* In4ZrTe4 (P-1): SCAN0 calculated band gap 1.02 eV